Computed values

Q: What does HSE06 on r2SCAN geometries give for an O atom (bonded to 1 Ga and 2 Zn; 3.90 Å from the defect) at an O vacancy (charge +2; the missing O was bonded to 2 Ga and 1 Zn; nearest metals Zn at 2.8 Å, Ga at 2.9 Å, Ga at 3.0 Å, Zn at 3.0 Å and Ga at 3.3 Å) in a-Ga-Zn-O (cation ratio Ga:Zn = 1:2) (remark: such values missed their lab check; a learned potential made the glass; includes a lasting rearrangement of the glass; the sign means little, as η is near 1)?
A: The quadrupole coupling C_Q of ¹⁷O is 4.93 MHz.

Task: estimate the HSE06 on r2SCAN geometries result for an O atom (bonded to 3 In and 1 Ga at 1.96 to 2.26 Å) in amorphous InGaZnO4 generated with a cooling rate of 3 K/ps (defect-free quenched configuration #6) (remark: such values missed their lab check; a learned potential made the glass).
Answer: quadrupole coupling C_Q of ¹⁷O 3.60 MHz